| Formula | Space group | Case | Method | Result |
|---|---|---|---|---|
| Al2NP | P3m1 | biaxially strained by +0.5% in the (0001) plane | hybrid DFT (HSE06) | calculated E_g 0.71 eV |
| WSnBaO6 | P312 | - | r2SCAN+D3(BJ)-ATM | low-frequency dielectric constant 15.1 |
| AlGaHgS3Se | P1 | - | DFT-PBEsol | mean atomic volume 22.9 Å^3/atom |
| GaAgZr6 | Pm-3 | - | hybrid DFT (HSE06) | calculated E_g 0.00 eV |